Formula  Space group  Case  measured  Method  Result
orthorhombic LiHoF4  Cmmm, no. 65  -  -  r2SCAN+rVV10  shear modulus G 49.7 GPa; E 128 GPa
LaBi3O2Se4  R3m  -  -  HSE06+D3  cell volume per atom 23 Å3/atom
spinel ZnCr2Se4  -  double counting: following, kelvin: 600  -  PBEsol+DMFT at 600 K  proportion of states on the magnetic ions at that gap's poorer edge 22 %
monoclinic Si2H5O(OH)  P21, no. 4  -  -  r2SCAN+D4  D_calc 1.39 g/cm3; decomposition energy ΔE_d (compound minus competing phases) 125 meV/atom
CrRuCl6  P2/c  -  -  r2SCANh  E_g (r2SCANh) 1.62 eV; E_g,dir − E_g (r2SCANh) 0.03 eV
tetragonal Cu2CoMnS4  I-4, no. 82  -  -  r2SCAN meta-GGA  cell volume per atom 18 Å3/atom
tetragonal RbMgBr3  P4/mbm, no. 127  -  -  HSE06, on r2SCAN's cells  HSE06 gap pressure coefficient ∂E_g/∂p 182.5 meV per GPa; V(dE_g/dV) from HSE06 -5.16 eV
trigonal RbLu(SO4)2  P-3m1, no. 164  -  -  HSE06 hybrid DFT  computed E_g (direct) 7.46 eV
rhombohedral LaYNi2O6  R3, no. 146  -  -  r2SCAN+U  D_calc 6.65 g/cm3; decomposition energy ΔE_d (compound minus competing phases) 35 meV/atom
CsAgBrCl2  I4/mmm  -  -  HSEsol  cell volume per atom 29 Å3/atom
rhombohedral YB8  R-3m, no. 166  -  -  r2SCAN meta-GGA  heat of formation -0.1 eV/atom
orthorhombic Mn3Zn  Cmcm, no. 63  -  -  r2SCAN meta-GGA  D_calc 6.60 g/cm3; decomposition energy ΔE_d (compound minus competing phases) 0 meV/atom; cohesion energy 2.85 eV/atom; DOS at the Fermi level 0.49 per eV per atom
triclinic PtIrF8  P-1, no. 2  -  -  r2SCAN meta-GGA  cell volume per atom 13 Å3/atom
trigonal CoMnPdF6  P312, no. 149  double counting: following, kelvin: 600  -  PBEsol+DMFT at 600 K, paramagnetic  E_g (DMFT, paramagnetic) 4.7 eV; largest screened local moment along one axis from paramagnetic DMFT 4.9 μ_B; maximum instantaneous local moment along a single axis (DMFT) 4.91 μ_B
orthorhombic TlInI2  Amm2, no. 38  -  -  HSE06 hybrid DFT  computed bandgap 2.0 eV
trigonal AgBr  P-3m1, no. 164  no spin  AgBr (bromyrite, Fm-3m): density 6.5 g/cm³ (calculated from X-ray cell); AgBr (phase not stated): smallest direct gap 4.44 eV (4.2 K, exciton peak plus binding energy, optical absorption)  HSE06 hybrid DFT  computed E_g (direct) 1.39 eV; D_calc 5.38 g/cm3
rhombohedral Na2Ge3O6  R-3, no. 148  -  -  r2SCAN meta-GGA  heat of formation -1.7 eV/atom
monoclinic Te4O11F2  C2, no. 5  -  -  r2SCAN, Reuss's bound at 300 K  r2SCAN Reuss-averaged bulk modulus at room temperature 105.6 GPa
trigonal Cs3Sn2HO3  P-3m1, no. 164  -  -  vdW-DF3-opt2  magnetic moment 0.0 μB/atom
K5IO6  Cm  -  -  r2SCAN meta-GGA  magnetic moment 0.0 μB/atom
tetragonal NaLi2Be2H7  I4/mmm, no. 139  -  -  r2SCAN meta-GGA  computed E_g (direct) 2.96 eV
orthorhombic Li2Mg3Mn2N4  Pmm2, no. 25  -  -  r2SCAN meta-GGA  magnetic moment 0.0 μB/atom
monoclinic NiW2Cl8  C2/m, no. 12  -  -  r2SCAN+U+rVV10  D_calc 4.68 g/cm3; decomposition energy ΔE_d (compound minus competing phases) 48 meV/atom
orthorhombic Mg(N3)2  Ama2, no. 40  -  -  r2SCAN meta-GGA  cell volume per atom 20 Å3/atom
tetragonal CsPb2I5  I4/mcm, no. 140  -  -  r2SCAN+rVV10  heat of formation -1.0 eV/atom
Li2EuSiO4  I-42m  -  -  DFT (PBE)  cell volume per atom 11 Å3/atom
orthorhombic K2PtAs2  Cmcm, no. 63  -  -  r2SCAN meta-GGA  D_calc 5.00 g/cm3; cohesion energy 3.25 eV/atom
tetragonal CsCrCl3  I4/mmm, no. 139  -  CsCrCl3 (phase not stated): ordered moment 3.2 μB (for Cr, neutron diffraction)  r2SCAN meta-GGA  largest site-resolved magnetic moment 3.37 μ_B; magnetization 0.00 T; energy by which FM order is favored over the best competing order -63 meV per magnetic atom
full-Heusler YPd2Sb (110)  -  -  -  r2SCAN meta-GGA  E_vac − E_F 3.5 eV
hexagonal Ho2S3  P6322, no. 182  -  -  r2SCAN meta-GGA  heat of formation -2.3 eV/atom
orthorhombic AlF3  Cmmm, no. 65  compare: structure  -  PBEsol against the same structure  PBEsol energy relative to the lower-energy structure in its trial report 34 meV/atom
tetragonal KFeS2  I-42d, no. 122  -  -  DFT (PBE)  heat of formation -0.8 eV/atom